First-principles data

Within HSE, MgCo₅P₈O₂₈ (space group P1̄, No. 2) is found to have a calculated minimum direct band gap of 0.39 eV.
NaTaAs₂O₈ (space group C2/m, No. 12) was studied in HSE, where its calculated minimum direct band gap equals 3.99 eV, its calculated band gap in the presence of spin-orbit coupling equals 3.97 eV and its calculated minimum direct band gap with spin-orbit coupling equals 3.97 eV.
half-Heusler PbPtZr was studied in HSE, where its calculated minimum direct band gap equals 2.04 eV, its calculated band gap in the presence of spin-orbit coupling equals 0.97 eV and its calculated minimum direct band gap with spin-orbit coupling equals 1.97 eV.
rock-salt barium monoselenide was studied in GW (G0W0@r²SCAN), where its calculated minimum direct band gap equals 3.80 eV, its quasiparticle weight at the valence band maximum equals 0.78, its quasiparticle weight at the conduction band minimum equals 0.82, its calculated band gap in the presence of spin-orbit coupling equals 3.45 eV and its calculated minimum direct band gap with spin-orbit coupling equals 3.65 eV. Measurements on it find a smallest direct gap of 3.66 eV (NaCl structure, 2 K, at X) and a band gap of 3.42 eV (NaCl structure, 2 K, indirect, X-Gamma).
ZnMoO₄·H₂O (space group C2/c, No. 15) was studied in HSE, where its calculated minimum direct band gap equals 4.96 eV and its calculated band gap in the presence of spin-orbit coupling equals 4.88 eV.
Within r²SCAN, Ag5InF8 (space group I-4) is found to have a calculated minimum direct band gap of 0.70 eV.
Within HSE, CH₃NH₃C₄H₅O₆ (space group P1, No. 1) is found to have a calculated minimum direct band gap of 6.30 eV and a calculated band gap in the presence of spin-orbit coupling of 6.10 eV.
Within HSE, Ba₃SbO₆ (space group R3̄, No. 148) is found to have a calculated minimum direct band gap of 0.59 eV.